Computed values

RPBE gives In2Bi (11-20) [P63/mmc] a surface energy of 0.18 J/m². HSE06 predicts that double perovskite Ca3WO6 has a computed least direct gap of 4.91 eV. r2SCAN gives Ba4Ge2O [P21/m] a formation energy of -1.18 eV per atom. r2SCAN gives CsSm2CuSe4 [Cmcm] a density of 5.94 g/cm³ and an energy above competing phases of -17 meV/atom. r2SCAN gives NdPd3S4 [Pm-3n] a density of 6.43 g/cm³, an energy above competing phases of -25 meV/atom and a states at Fermi level of 0.43 per eV per atom. r2SCAN+rVV10 predicts that ErBiTe3 [R3m] has a bulk modulus of 31 GPa. r2SCAN+rVV10 gives Cu2Al2Te3S [C2] a density of 5.04 g/cm³, an energy above competing phases of 33 meV/atom and a cohesive energy of 3.79 eV/atom. r2SCAN+D4 gives Ta4TeSe [P4mm] a volume of 20.4 Å³ per atom. HSE06 predicts that Cs2AlHF4 [P4/mmm] has a computed least direct gap of 6.28 eV. r2SCAN+rVV10 predicts that Pd4Ag7Au [P-1] has a density of 11.83 g/cm³, an energy above competing phases of 9 meV/atom, a cohesive energy of 3.73 eV/atom and a states at Fermi level of 0.27 per eV per atom. r2SCAN gives Ru4Rh3 [P-3m1] a formation energy of 0.00 eV per atom. r2SCAN gives Sc16RuAl47 (001) [I4/mmm] a surface energy of 1.52 J/m². r2SCAN+rVV10 predicts that Tl2BiTe3 [Immm] has a formation energy of -0.27 eV per atom. r2SCAN predicts that NaNd5Se8 [I-4] has an electronic permittivity by r2SCAN of 8.40. derived from a search for surface states (r2SCAN) predicts that CaV2O6 [C2/m] has a share of the crystal's semilocal gap that the face keeps of 85 %. r2SCAN gives Zr6As2O (20-1) [C2/m] a surface energy of 1.73 J/m². r2SCAN+rVV10 predicts that L12 ScAl3 [Pm-3m] has a volume of 17.0 Å³ per atom. HSE06 with spin-orbit coupling predicts that MgZnSn2As4 [I-4] has an excess of the least direct gap over the band gap by HSE06 with spin-orbit coupling of 0.00 eV and a narrowing of HSE06's band gap by spin-orbit coupling of 0.10 eV. r2SCAN predicts that Sr2NdBiO6 [P21/c] (remark: 4f moments left out) has a magnetic moment of 0.00 μB per atom. r2SCAN gives YMgCo2Ni2 (121) [Imm2] a surface energy of 1.74 J/m². r2SCAN+U gives K8Na4Sc2Sb(AsF6)F18 [P4/mmm] (no spin) a computed band gap of 4.52 eV. r2SCAN predicts that Zn2AlAsS2 [P3m1] has a density of 3.96 g/cm³, an energy above competing phases of 12 meV/atom and a cohesive energy of 3.40 eV/atom. rev-vdW-DF2 gives InSiTe3 [P-31m] a density of 5.60 g/cm³ and an energy above competing phases of -43 meV/atom. r2SCAN predicts that Ca2HfO4 [Pbam] has a density of 5.84 g/cm³, an energy above competing phases of 3 meV/atom and a cohesive energy of 6.65 eV/atom.